Computed values

Within LAK on r2SCAN geometries, an O atom (bonded to 3 Ga; 3.32 Å from the defect) at an O vacancy with one H 2.3 Å away (charge -1; as H on metal; the missing O was bonded to 3 Ga; the metals nearest to the vacant site are Ga at 1.0 Å, Ga at 1.7 Å, Ga at 3.0 Å, Ga at 3.5 Å and Ga at 3.6 Å) in amorphous-phase Ga2O3 (remark: such values missed their lab check; a learned potential made the glass; metals trap two of the electrons; includes a lasting rearrangement of the glass) is found to have a nuclear quadrupole coupling constant C_Q of ¹⁷O of 5.02 MHz.
The reaction 1/2 H2(g) → H(surface) on H-passivated Ge(111) slab, one H per top Ge atom, with 3.2 H per square nanometre adsorbed on it (surface area of 1.25 nm² per cell) was studied in RPBE//r2SCAN+rVV10 (remark: r2SCAN+rVV10 missed its lab check on metals; a rebuilt layer, which a real surface needn't reach), where its average reaction energy from zero to this coverage equals 0.33 eV and its mean ΔE_rxn from 1.6 nm⁻² up to this coverage equals 0.24 eV.
the aqueous [Ni(H2O2)(O2)(H2O)4]⁺ ion (octahedral, quartet, ligand bound by 1 O and 1 OH, protonated at O and coordinated O; ligand, in any protonation state: peroxide) was studied in B3LYP-D4/C-PCM with 12 explicit outer waters (remark: a ligand is largely a radical, so the oxidation state is only formal), where its average distance between Ni and the ligand's coordinating O equals 2.085 Å, its mean bond length from Ni to the ligand's OH equals 2.114 Å, its average Ni–O distance to the coordinated water molecules equals 2.090 Å, its number of hydrogen bonds accepted from the solute by outer-shell water molecules equals 9 and its number of HOH···solute hydrogen bonds from the outer waters equals 4.
An In atom (bonded to 6 O at 2.08 to 2.61 Å) in amorphous ternary oxide containing indium and zinc in a mole ratio of 1 to 2 (quenched structure 3, no defects) was studied in r2SCAN with semicore states (remark: such values missed their lab check, which had only other elements; a learned potential made the glass; the sign means little, as η is near 1), where its ¹¹⁵In quadrupole coupling C_Q (eQV_zz/h) equals 145 MHz.
Within r2SCAN ΔSCF on r2SCAN+rVV10 geometries, a surface Zn atom (bonded to 4 O; 1.3 Å below the adsorbate-free surface's top heavy atom; one of 4 alike) beside intact adsorbed HfCp(NMe2)3 on hydroxylated wurtzite ZnO(0001), with 5.6 bridging OH per nm² (coverage 0.92 per nm²) (remark: its lab check passed, but had no case like this; the slab has an unscreened polarization field; partly dissociated, with a bond stretched by over 18%; the slab's own field lowers the top's lines by roughly 0.2 eV against the substrate's; a bond of the surface opens; less sure, as electrons probably drifted into a level that the hole pulls down) is found to have a Zn 2p3/2 core-level shift with respect to the substrate line of 0.49 eV.
subsurface interstitial N under the Cu(111) surface (the most weakly bound atom of an adsorbed layer of 5.9 N atoms/nm² (3 per cell), with the others left on the surface, most stable site up to 2.15 Å deep) was studied in r2SCAN+rVV10 on rescaled rev-vdW-DF2 geometries (remark: the same calculation in rev-vdW-DF2 missed its lab check on pure metals; this atom moved to a lower site on the surface, so it may no longer be the most weakly bound; metastable, as a structure with a displaced host atom lies lower; reference state: metastable, as a structure with two adatoms bonded lies lower), where its E − E(N on surface) equals 0.45 eV.
Within binary-encounter-Bethe (BEB) theory on G0W0 levels//ωB97X-D3(BJ), gaseous AsHMe2 (name: dimethylarsine) (remark: not checked against measurements) is found to have a total electron ionization cross section at 70 eV of 11.2 Å², a total electron ionization cross section at 100 eV of 10.5 Å², a total electron ionization cross section at 200 eV of 7.99 Å², a total electron ionization cross section at 500 eV of 4.52 Å² and a total electron ionization cross section at 1000 eV of 2.70 Å².
Within optB86b-vdW, an AbbA CbbC bilayer of GaSe-type Ga2SeTe with an Te/Te interface, atomic planes Se-Ga-Ga-Te-Te-Ga-Ga-Se from the bottom (stacking order: bottom → top, anions: uppercase) (remark: not checked against measurements) is found to have an interlayer shear mode frequency in the rigid-layer approximation of 12.4 cm-1 and a rigid-layer LBM frequency of 21.9 cm-1.
Within detailed balance with unit sticking on optB88-vdW//rev-vdW-DF2, N2 adsorbed on Al-terminated Ni2Al3(10-11) (remark: the same calculation in rev-vdW-DF2 missed its lab check on binding energies) is found to have a lg(k_des/s⁻¹) at T = 200 °C of 2.8, a lg(k_des/s⁻¹) at T = 300 °C of 5.2 and a lg(k_des/s⁻¹) at T = 400 °C of 6.9.
Within r2SCAN-D4/SMD//B3LYP-D4 with no outer waters, the aqueous conversion of [Zr(H3SiO4)2(H2O)6]²⁺ (dodecahedral, singlet, ligand bound by 2 O, protonated at O ×6) to [Zr(H3SiO4)2(H2O)5]²⁺ (capped octahedral, singlet, ligand bound by 2 O, protonated at O ×6) (balanced by liquid water; ligand, in any protonation state: silicate) (remark: not checked against measurements) is found to have a ΔG⦵ at 25 °C of -13.1 kJ/mol.
Within collision-limit rate theory on r2SCAN-D4//ωB97X-D3(BJ), the gas-phase reaction Sc(NH2)2Br + NH3 → Sc(NH2)3 + HBr (remark: the same calculation in ωB97M-V missed its lab check on rates; no saddle was found, and the real rate may be far lower; the pair may be trapped as a complex) is found to have a log10 of an upper limit on the rate constant (cm³ molecule⁻¹ s⁻¹) at 100 °C in the high-pressure limit of -27.8, a log10 of an upper limit on the rate constant (cm³ molecule⁻¹ s⁻¹) at 200 °C in the high-pressure limit of -23.9, a log10 of an upper limit on the rate constant (cm³ molecule⁻¹ s⁻¹) at 300 °C in the high-pressure limit of -21.3 and a log10 of an upper limit on the rate constant (cm³ molecule⁻¹ s⁻¹) at 400 °C in the high-pressure limit of -19.5.
Within DFT-r2SCAN, Sn on Ga's site next to interstitial H in wurtzite GaN (space group P63mc) (net spin 1 μB at charge +1 and 0 μB at charge 0, in a metastable form at charge +1) (remark: one charge is never the lowest (negative U)) is found to have a mass-weighted structural difference ΔQ = (Σ mi ΔR_i²)^½ between charge states +1 and 0 of 1.89 amu^½ Å and a largest shift in atomic position between the relaxed +1 and 0 charge states of 0.23 Å.
Within DFT-HSE06, C_N–Li_Al in wurtzite aluminium nitride (space group P6_3mc) (charge -2, spin 1/2, about C3v symmetry, nucleus: Al with 4 N at 1.87 to 1.90 Å, 4.25 Å from the atom with the most spin, mean of 6 alike) is found to have a ²⁷Al quadrupolar coupling constant of 2.21 MHz, a quadrupole asymmetry parameter of 0.88, a spin density integrated over the atom's Voronoi cell of 0.002 electrons and a p-orbital spin population in the atom's PAW sphere of 0.001 electrons.
Cl_O–Y_Al in sapphire (aluminum(III) oxide) (charge +2, spin 1/2, about C1 symmetry, nucleus: Al with 6 O at 1.84 to 1.98 Å, 1.87 Å from the atom with the most spin) was studied in DFT-HSE06 (remark: the isotropic part lacks core polarization), where its smallest-magnitude principal value of the ²⁷Al hyperfine tensor equals -15.6 MHz, its intermediate-magnitude principal value of the ²⁷Al hyperfine tensor equals -18.0 MHz and its ²⁷Al principal hyperfine constant Aii (largest in magnitude) equals -18.6 MHz.
The band of the bend of CH bonded to two C, Ir and Ru (mixed with the C-C stretch of CH bonded to two C and Ru; wag of CH2 bonded to C and Ir; the highest in wavenumber of 3 such; one mode per cell) at the reacting site after the step Ru(EtCp)2 → C14H17Ru* + H* (Ru(EtCp)2 dissociates at a C-H bond of an ethyl's CH3) on bare iridium (111) substrate (in-plane cell area of 1.0 nm²) was studied in rev-vdW-DF2 (remark: such values missed their lab check in r2SCAN+rVV10; the product may have lower forms), where its harmonic frequency equals 1136 cm-1.
Within HSE06 on r2SCAN geometries, an H atom (of a hydroxyl; nearest O at 0.973 and 1.97 Å; its O has Zn at 1.88 Å (which has 4 O), Zn at 1.90 Å (3 O)) at interstitial H (charge -1; as a hydroxyl; nearest metals Zn at 2.4 Å, Zn at 2.4 Å, Ga at 2.5 Å, Zn at 2.9 Å and Zn at 3.1 Å) in amorphous ternary oxide containing gallium and zinc in a mole ratio of 1 to 2 (remark: such values missed their lab check, which had only other elements; a learned potential made the glass; metals trap two of the electrons, and in HSE06 such forms are almost never as stable as charge +1; includes a lasting rearrangement of the glass) is found to have a ²H quadrupole coupling constant C_Q of 0.267 MHz and a η (EFG) of 0.05.
Within optB86b-vdW on r2SCAN geometries, Nb_Hf in HfN (hafnium(III) nitride) (space group Fm-3m) (remark: not checked against measurements) is found to have a heat of solution of niobium (references: bulk Nb and bulk Hf) of 1.24 eV.
Within DFT-r2SCAN, an O atom (bonded to 2 In and 2 Zn; 3.28 Å from the defect) at an O vacancy (charge +2; the missing O was bonded to 3 In and 1 Zn; nearest metals In at 2.2 Å, In at 2.4 Å, In at 2.4 Å, Zn at 2.9 Å and Ga at 3.5 Å) in amorphous oxide with a metal composition of In:Ga:Zn = 2:1:1 (remark: such values missed their lab check; a learned potential made the glass; includes a lasting rearrangement of the glass; the sign means little, as η is near 1) is found to have a nuclear quadrupole coupling constant C_Q of ¹⁷O of 1.90 MHz and a η (EFG) of 0.91.
An ordered monolayer of the phosphonic acid C12H24F3O3P (R-PO(OH)2 → RPO3H* + ½ H2, R = 12,12,12-trifluorododecyl) on adsorbate-free Ag(111) surface was studied in BEEF-vdW on rev-vdW-DF2 geometries (remark: not checked against measurements; a small difference, which magnifies errors), where its incremental reaction energy per added molecule (3.47 → 3.97 nm⁻², negative if exothermic) equals -1.4 eV and its incremental reaction energy per added molecule (3.97 → 4.63 nm⁻², negative if exothermic) equals 0.2 eV.
Within r2SCAN ΔSCF on r2SCAN+rVV10 geometries, a Cl atom (in BCl2; bonded to B; one of 2 alike) of reacted BCl3 (split into BCl2 (on O) and Cl (on In)) on bare bixbyite In2O3(111) (coverage 0.56 per nm²) (remark: its lab check passed, but had no case like this; other products may be lower) is found to have an EB(Cl 2p3/2) (adsorbate-free surface E_vac = 0, calibrated to one experimental line) of 204.95 eV.
Within rev-vdW-DF2//r2SCAN+rVV10, the reaction Hf(NMe2)* + F* + Ga(NMe2)3(g) → Hf(NMe2)2* + GaF(NMe2)2(g) at a top Hf atom (originally bonded to 6 F; already out on the surface, 6.3 Å from its lattice site) on fluorinated m-HfO2(-111), F areal density 18.3 × 10¹⁴ cm⁻² (restructured surface, 1.31 nm² supercell) (remark: not checked against measurements; includes a rearrangement of the surface; the surface has many rebuilt forms, and lower ones may exist; the surface is metastable, as it has a lower form) is found to have a reaction energy for uptake of the ligand of 0.28 eV.
interstitial F in a non-crystalline In-Ga-Zn mixed oxide (In:Ga:Zn = 1:1:2 by moles of metal) (site where it relaxes to a fluoride ion in charge state -1, d(F–Zn) = 1.95, 2.47 Å, d(F–Ga) = 2.00 Å, EF = E_CBM, μ_F = ½E(F2)) was studied in HISS (remark: a learned potential made the glass; not checked against measurements; one site in one model), where its energy required to form the defect in charge state -1 equals -3.58 eV.
Within rev-vdW-DF2, Ru in place of one Al atom in the top plane of the Al/Ru-terminated RuAl(110) surface (remark: this method missed its lab check on pure metals; reference state: magnetic, but relaxed without spin) is found to have a segregation energy E_seg with respect to the same type of site at a depth of 4.2 Å (negative if this site is favoured) of -0.03 eV.
Within r2SCAN+rVV10//rev-vdW-DF2, the reaction 1/2 [ScCl3]2(g) + 5/4 SiH3Cl(g) → ScSi(s) + 1/4 SiHCl3(g) + 7/2 HCl(g) (remark: this method missed its lab check, putting depositions too far uphill) is found to have a ZPE-uncorrected reaction energy (electronic energies only) of 3.98 eV, a reaction free energy at 200 °C with each gas at 1 bar of 2.88 eV, a reaction free energy at 300 °C with each gas at 1 bar of 2.66 eV and a reaction free energy at 400 °C with each gas at 1 bar of 2.44 eV.
Within r2SCAN+rVV10//rev-vdW-DF2, the reaction Al(iPr-amd)I2* → Al(iPr-amd)I* + I* on Al/Cu-terminated θ-CuAl2(101) (iPr-amd: N,N'-diisopropylacetamidinate) (remark: the same calculation in rev-vdW-DF2 missed its lab check) is found to have a transition-state energy relative to the adsorbed reactant of 0.10 eV and a transition-state level on the energy profile, with the gas-phase reactant as zero of -1.41 eV.
Within DFT-PBEsol, the band of the antisymmetric C-H stretch of CH2 bonded to C and Si (mixed with the C-H stretch of CH2 bonded to two C; one mode per cell) at the reacting site before the step O-H* + O-Si(nPr)Cl2* → (O)2Si(nPr)Cl* + HCl (earlier: Si(nPr)Cl3 binds at O-H and loses Cl as HCl) on OH-terminated amorphous SiO2 (4.1 OH nm⁻²) (in-plane cell area of 1.5 nm²) (remark: one small patch, and a learned potential made the glass) is found to have a ⟨d⟩ of the stretching bonds of 1.108 Å.
Within DFT-r2SCAN, an O atom (neighbours Ga at 1.85 Å (which has 4 O), In at 2.00 Å (5 O), In at 2.03 Å (5 O); 2.68 Å from the defect) at an O vacancy holding one H (charge +1; as H on metal; the missing O was bonded to 3 In and 1 Ga; nearest metals Ga at 1.9 Å, In at 2.3 Å, In at 2.6 Å, In at 2.7 Å and Ga at 3.6 Å) in amorphous In-Ga oxide (In:Ga = 1:1) (remark: such values missed their lab check; a learned potential made the glass) is found to have a nuclear quadrupole coupling constant C_Q of ¹⁷O of 5.43 MHz and a η (EFG) of 0.35.
Na_In in ZB indium monophosphide (net magnetization 1 μB (q = -1), 0 μB (q = -2)) was studied in DFT-r2SCAN (remark: from an extrapolated curve; such barriers missed their lab check, and real ones can be far lower), where its classical electron-capture energy barrier from the crossing of the configuration-coordinate curves, initial charge -1 equals 0.27 eV, its Marcus activation energy for electron capture by the defect in charge state -1 equals 0.48 eV, its height of the crossing point above the initial-state minimum in the configuration coordinate diagram, hole capture at q = -2 equals 0.15 eV and its Marcus barrier height for hole trapping at the defect with charge -2 equals 0.07 eV.
Within DFT-HSE06, Mo_Si in 3C-carborundum (space group F-43m) (3C polytype, charge +1, spin 1/2, about D2d symmetry, nucleus: C with 4 Si at 1.88 to 1.89 Å, 3.63 Å from the atom with the most spin, mean of 4 alike) is found to have an A(¹³C) principal value (smallest in magnitude) of -0.29 MHz, a principal ¹³C hyperfine coupling constant of intermediate magnitude of -0.94 MHz, an A(¹³C) principal value (largest in magnitude) of -1.10 MHz and a core spin-polarisation contribution to the ¹³C Fermi contact term of 0.10 MHz.
N on O's site near the interface of amorphous HfO2 on amorphous In2O3 (5.5 Å into the amorphous In2O3 from interface 1) was studied in DFT-HSE06 (remark: one site in one model; one charge is only metastable; the glass itself may hold the carrier; includes a wider rearrangement of the stack; a lower state of another sort isn't counted; an unsure charge correction; this method missed its lab check), where its Fermi level above the amorphous In2O3 VBM at which charge states +5 and +4 have equal formation energy equals 2.55 eV.
Within ωB97X-D3(BJ), the gas-phase ligand exchange Ti(CH3)2Cp2 + SiH2Cl2 → Ti(CH3)Cp2Cl + SiH2ClCH3 is found to have a d(Ti–Cl) of the new bond in the first product of 2.32 Å, a Mayer's bond order for the new titanium-chlorine bond in the first-listed product of 1.06, a charge on Ti in the first product from Hirshfeld population analysis of 0.32 e, a d(Si–C) of the new bond in the second product of 1.86 Å, a second-product Mayer bond order for the newly created Si–C bond of 1.13 and a Hirshfeld charge of the silicon atom in the second product of 0.35 e.
the reaction SiH2I2* → SiHI2* + H* on Si-terminated IrSi(011) (axes b < a < c) precovered with 5.1 F per nm² (1.57 nm² cell) was studied in rev-vdW-DF2 (remark: this method missed its lab check on clean surfaces' barriers; it may split as it lands; the saddle is mainly another motion than the bond's breaking), where its transition-state energy relative to the adsorbed reactant equals 0.10 eV.